Computed values

r2SCAN+rVV10 predicts that Sc2InTe4 (space group Cmcm) has a distance between the nearest scandium and tellurium atoms of 2.89 angstrom and a distance between the nearest indium and tellurium atoms of 2.98 angstrom.
r2SCAN+rVV10 predicts that NH4NO3 (space group P-421m) has an EFG V_zz (H) of 2.92 ×10²¹ V/m², a H quadrupolar asymmetry parameter η_Q of 0.02, an unsigned quadrupole coupling constant (QCC) of H of 0.202 MHz and a max. NQR freq. (H) of 0.152 MHz.
DFT (r2SCAN) gives Sc(SeO3)Br (space group Pnma) an EFG V_zz (Sc) of -3.48 ×10²¹ V/m², a Sc quadrupolar asymmetry parameter η_Q of 0.35, an unsigned quadrupole coupling constant (QCC) of Sc of 18.5 MHz, a max. NQR freq. (Sc) of 3.92 MHz, an EFG V_zz (Se) of -34.9 ×10²¹ V/m² and a Se quadrupolar asymmetry parameter η_Q of 0.19.
r2SCAN shifted to the HSE06 gap predicts that Ba2CuTeO6 (space group I4/mmm) has a photon energy hν at the 1 per micron onset of direct absorption of 3.14 eV, a theoretical absorption onset energy minus bandgap of 0.17 eV, a photon energy hν at the 10 per micron onset of direct absorption of 3.22 eV, an α_direct at λ = 589 nm of 0.00 per μm and an ideal solar cell efficiency for a 0.5 μm thick absorber with direct absorption only of 3.1 %.
DFT (r2SCAN) predicts that MnCoAs2 (space group P-3m1) has a Mn 3d PDOS per atom integrated over occupied states of 5.5, a centroid of the occupied Mn 3d PDOS (E_F = 0) of -3.28 eV, a Co 3d PDOS per atom integrated over occupied states of 7.9, a centroid of the occupied Co 3d PDOS (E_F = 0) of -2.07 eV, an As 4s PDOS per atom integrated over occupied states of 1.7 and a centroid of the occupied As 4s PDOS (E_F = 0) of -11.57 eV.
r2SCAN+U predicts that Ca3MnO4 (space group Cmmm) has a magnetic moment per atom of 0.00 μB/atom.
r2SCAN+U+rVV10 predicts that CuPuBr5 (space group C2/c) has an absolute local spin moment on Pu including SOC of 3.95 Bohr magnetons and a total spin moment M_spin with spin–orbit coupling (SOC) of 3.88 μB per formula unit.
DFT (r2SCAN) predicts that Rh2InGa2 (space group P4/mbm) has an interband contribution to ε_2 at 3 eV of 11 and an interband contribution to ε_2 at 5 eV of 13.
r2SCAN+U+rVV10 predicts that Rb2NiHCl6 (space group C2/m) has a conduction-band density-of-states effective mass of 11 m₀, a conduction-band effective DOS at 300 K of 8.9e+20 cm^-3, a spacing of the two lowest conduction bands in the spin channel of the CBM of 1.09 eV, a hole effective mass of 3.6 m₀, a hole density-of-states effective mass of 11 m₀ and a valence band effective density of states N_v at 300 K of 8.8e+20 cm^-3.
DFT (r2SCAN) predicts that Y5Ir4Pd (space group P4/mmm) has a Re ε_r at 633 nm wavelength of -8.6 and an ε″(633 nm) of 10.
DFT (r2SCAN) predicts that Ca3MgZn (space group Pm-3m) has a magnetic moment per atom of 0.13 μB/atom.
DFT (r2SCAN) gives CaRu2Al2B (space group P4/mmm) a shear modulus of 84.5 GPa, a modulus of elasticity of 208 GPa, a transverse contraction ratio of 0.23, a D_calc of 5.26 g/cm³, a bulk modulus under hydrostatic loading of 124 GPa and a universal anisotropic index of 0.75.